Calculated properties

[optB86b-vdW on r2SCAN geometries] palladium silicide (space group P-62m), Al impurity, rich limits set by the pure elements or spontaneous vacancies, ignoring other compounds (remark: the same calculation in r2SCAN missed its lab check): Pd-rich equilibrium activation enthalpy of diffusion via V_Pd, with its most stable site as the zero of energy = 5.54 eV, Q (V_Pd mechanism, equilibrium, Si-rich, from the most stable site) = 1.68 eV